a-SiO2 with a surface OH coverage of 4.1 per nm², inhibitor layer of hexamethyldisilazane (bound by SiMe3(NHSiMe3) + H* → SiC3H9* + SiC3H11N), slab cell with a surface area of 1.45 nm²
functional: rev-vdW-DF2//r2SCAN+rVV10
remark: r2SCAN+rVV10 missed its lab check on layers' densities and losses; one patch of a glass that a learned potential made; the slab has a lower form
saturation coverage, until sites run out or further molecules gain over 0.5 eV less than the first: 2.8 molecules per nm²